Calculated properties

compound  space group  theory  mean Bader charge on iron atoms [e]  mean Bader charge on zinc atoms [e]
Fe3Zn2  P-1, No. 2  r²SCAN  0.05  -0.07